DFT results

According to r2SCAN meta-GGA, CaSc2In3 [P4/mmm] has a mean Bader basin volume V$_{Bader}$ of Ca of 15.3 Å^3, a mean Bader basin volume V$_{Bader}$ of Sc of 13.6 Å^3 and a mean Bader basin volume V$_{Bader}$ of In of 34.2 Å^3.

According to r2SCAN+U, inverse weberite ZnFeF$_5$·2H$_2$O has a mean Bader basin volume V$_{Bader}$ of Zn of 8.6 Å^3, a mean Bader basin volume V$_{Bader}$ of Fe of 7.2 Å^3, a mean Bader basin volume V$_{Bader}$ of O of 16.4 Å^3, a mean Bader basin volume V$_{Bader}$ of H of 1.8 Å^3 and a mean Bader basin volume V$_{Bader}$ of F of 14.1 Å^3.

According to r2SCAN+rVV10, Fr$_2$LiYbBr$_6$ (francium lithium ytterbium bromide) [Fm-3m, cubic] has a mean Bader basin volume V$_{Bader}$ of Fr of 41.5 Å^3, a mean Bader basin volume V$_{Bader}$ of Li of 4.0 Å^3, a mean Bader basin volume V$_{Bader}$ of Yb of 14.5 Å^3 and a mean Bader basin volume V$_{Bader}$ of Br of 38.0 Å^3.

According to r2SCAN meta-GGA, Li$_3$RuH$_7$ (lithium ruthenium hydride) [P4$_2$/mnm, tetragonal] has a mean Bader basin volume V$_{Bader}$ of Li of 3.6 Å^3, a mean Bader basin volume V$_{Bader}$ of Ru of 17.1 Å^3 and a mean Bader basin volume V$_{Bader}$ of H of 8.4 Å^3.

At the r2SCAN+rVV10 level, C$_6$H$_8$Mn$_3$O$_{10}$P$_2$ [P2$_1$/c, monoclinic] shows a mean Bader basin volume V$_{Bader}$ of Mn of 11.3 Å^3, a mean Bader basin volume V$_{Bader}$ of H of 6.5 Å^3, a mean Bader basin volume V$_{Bader}$ of C of 8.1 Å^3, a mean Bader basin volume V$_{Bader}$ of P of 3.5 Å^3 and a mean Bader basin volume V$_{Bader}$ of O of 16.4 Å^3.

At the r2SCAN+rVV10 level, intermetallic Ba$_2$IrZn [R3m, rhombohedral] shows a mean Bader basin volume V$_{Bader}$ of Ba of 46.1 Å^3, a mean Bader basin volume V$_{Bader}$ of Ir of 32.9 Å^3 and a mean Bader basin volume V$_{Bader}$ of Zn of 19.0 Å^3.

According to r2SCAN+rVV10, C$_4$H$_2$Cl$_2$O$_3$ [P-1, triclinic] has a mean Bader basin volume V$_{Bader}$ of C of 7.0 Å^3, a mean Bader basin volume V$_{Bader}$ of H of 3.6 Å^3, a mean Bader basin volume V$_{Bader}$ of O of 15.0 Å^3 and a mean Bader basin volume V$_{Bader}$ of Cl of 30.2 Å^3.

According to r2SCAN meta-GGA, MgZrMo3O12 [Pna21] has a mean Bader basin volume V$_{Bader}$ of Mg of 4.7 Å^3, a mean Bader basin volume V$_{Bader}$ of Zr of 10.2 Å^3, a mean Bader basin volume V$_{Bader}$ of Mo of 11.5 Å^3 and a mean Bader basin volume V$_{Bader}$ of O of 18.7 Å^3.

According to r2SCAN+U, Ba$_2$ScMoO$_6$ (barium scandium molybdenum oxide) [P4$_2$/mnm, tetragonal] has a mean Bader basin volume V$_{Bader}$ of Ba of 21.5 Å^3, a mean Bader basin volume V$_{Bader}$ of Sc of 8.3 Å^3, a mean Bader basin volume V$_{Bader}$ of Mo of 9.2 Å^3 and a mean Bader basin volume V$_{Bader}$ of O of 12.9 Å^3.

According to r2SCAN+rVV10, Na2TlYBr6 [R3] has a mean Bader basin volume V$_{Bader}$ of Na of 9.6 Å^3, a mean Bader basin volume V$_{Bader}$ of Tl of 32.9 Å^3, a mean Bader basin volume V$_{Bader}$ of Y of 14.9 Å^3 and a mean Bader basin volume V$_{Bader}$ of Br of 41.9 Å^3.

According to r2SCAN meta-GGA, Rb$_2$PtF$_6$ (rubidium platinum fluoride) [P-3m1, trigonal] has a mean Bader basin volume V$_{Bader}$ of Rb of 23.9 Å^3, a mean Bader basin volume V$_{Bader}$ of Pt of 12.2 Å^3 and a mean Bader basin volume V$_{Bader}$ of F of 14.4 Å^3.

According to r2SCAN meta-GGA, V$_{10}$Ge$_7$ (vanadium germanide) [P-31m, trigonal] has a mean Bader basin volume V$_{Bader}$ of V of 11.1 Å^3 and a mean Bader basin volume V$_{Bader}$ of Ge of 18.4 Å^3.

At the r2SCAN meta-GGA level, intermetallic Y$_5$Rh$_4$Au [P4/mmm, tetragonal] shows a mean Bader basin volume V$_{Bader}$ of Y of 14.8 Å^3, a mean Bader basin volume V$_{Bader}$ of Rh of 25.9 Å^3 and a mean Bader basin volume V$_{Bader}$ of Au of 28.5 Å^3.

At the r2SCAN meta-GGA level, Zr2ZnGa2 [C2/m] shows a mean Bader basin volume V$_{Bader}$ of Zr of 16.4 Å^3, a mean Bader basin volume V$_{Bader}$ of Zn of 16.7 Å^3 and a mean Bader basin volume V$_{Bader}$ of Ga of 20.2 Å^3.

At the r2SCAN+U level, Ca$_2$VO$_4$ (calcium vanadium oxide) [Pbam, orthorhombic] shows a mean Bader basin volume V$_{Bader}$ of Ca of 11.3 Å^3, a mean Bader basin volume V$_{Bader}$ of V of 7.3 Å^3 and a mean Bader basin volume V$_{Bader}$ of O of 13.3 Å^3.

According to r2SCAN meta-GGA, RbAuC$_2$ (rubidium gold carbide) [P4/mmm, tetragonal] has a mean Bader basin volume V$_{Bader}$ of Rb of 29.7 Å^3, a mean Bader basin volume V$_{Bader}$ of Au of 40.1 Å^3 and a mean Bader basin volume V$_{Bader}$ of C of 16.4 Å^3.

According to r2SCAN+rVV10, CrSeCl [P3m1] has a mean Bader basin volume V$_{Bader}$ of Cr of 10.2 Å^3, a mean Bader basin volume V$_{Bader}$ of Se of 28.5 Å^3 and a mean Bader basin volume V$_{Bader}$ of Cl of 25.6 Å^3.

At the r2SCAN meta-GGA level, Mn4FeGe3 [P-31m] shows a mean Bader basin volume V$_{Bader}$ of Mn of 12.3 Å^3, a mean Bader basin volume V$_{Bader}$ of Fe of 11.4 Å^3 and a mean Bader basin volume V$_{Bader}$ of Ge of 16.8 Å^3.

According to r2SCAN+rVV10, RbLaSe4 [P4/nbm] has a mean Bader basin volume V$_{Bader}$ of Rb of 28.9 Å^3, a mean Bader basin volume V$_{Bader}$ of La of 21.4 Å^3 and a mean Bader basin volume V$_{Bader}$ of Se of 32.2 Å^3.

At the r2SCAN meta-GGA level, intermetallic Ca$_2$Cu$_3$AgAl$_4$ [P-4m2, tetragonal] shows a mean Bader basin volume V$_{Bader}$ of Ca of 14.1 Å^3, a mean Bader basin volume V$_{Bader}$ of Cu of 25.3 Å^3, a mean Bader basin volume V$_{Bader}$ of Ag of 26.7 Å^3 and a mean Bader basin volume V$_{Bader}$ of Al of 13.3 Å^3.

At the r2SCAN+U level, ZnFe$_3$(P$_2$O$_7$)$_2$ [P2$_1$/c, monoclinic] shows a mean Bader basin volume V$_{Bader}$ of Zn of 10.2 Å^3, a mean Bader basin volume V$_{Bader}$ of Fe of 9.7 Å^3, a mean Bader basin volume V$_{Bader}$ of P of 2.8 Å^3 and a mean Bader basin volume V$_{Bader}$ of O of 13.4 Å^3.

According to r2SCAN meta-GGA, CoHC$_5$O$_4$ [C2/m, monoclinic] has a mean Bader basin volume V$_{Bader}$ of Co of 9.4 Å^3, a mean Bader basin volume V$_{Bader}$ of H of 5.8 Å^3, a mean Bader basin volume V$_{Bader}$ of C of 7.7 Å^3 and a mean Bader basin volume V$_{Bader}$ of O of 13.5 Å^3.

At the r2SCAN+U level, K$_2$GaNpCl$_6$ (potassium gallium neptunium chloride) [R3, rhombohedral] shows a mean Bader basin volume V$_{Bader}$ of K of 22.0 Å^3, a mean Bader basin volume V$_{Bader}$ of Ga of 24.6 Å^3, a mean Bader basin volume V$_{Bader}$ of Np of 21.3 Å^3 and a mean Bader basin volume V$_{Bader}$ of Cl of 36.9 Å^3.

According to r2SCAN meta-GGA, intermetallic Sr$_2$MgNiSn$_6$ [P-3m1, trigonal] has a mean Bader basin volume V$_{Bader}$ of Sr of 21.0 Å^3, a mean Bader basin volume V$_{Bader}$ of Mg of 7.5 Å^3, a mean Bader basin volume V$_{Bader}$ of Ni of 15.4 Å^3 and a mean Bader basin volume V$_{Bader}$ of Sn of 33.9 Å^3.